Within r2SCAN meta-GGA, cubic ordered Sn<sub>0.625</sub>Si<sub>0.375</sub> (space group P-43m, cubic) is found to have an isotropic shear modulus μ (Hill approximation) of 36.17 GPa, a VRH-averaged elastic modulus E of 89.53 GPa, a maximum phonon frequency at Γ (simulation cell) of 333.0 cm-1 and a mixing enthalpy (reference states: Si and Sn, both in space group Fd-3m) of 142.0 meV atom⁻¹.
orthorhombic In<sub>2</sub>Ga<sub>6</sub>As<sub>6</sub>BiP (space group Imm2, orthorhombic) was studied in PET-MAD-S 1.6 (machine-learned potential), where its isotropic shear modulus μ (Hill approximation) equals 34.50 GPa, its VRH-averaged elastic modulus E equals 86.57 GPa, its maximum phonon frequency at Γ (simulation cell) equals 300.5 cm-1 and its energy relative to the composition-weighted average of InGa<sub>3</sub>As<sub>3</sub>Bi and InGa<sub>3</sub>As<sub>3</sub>P in their Amm2 forms equals 8.314 meV atom⁻¹.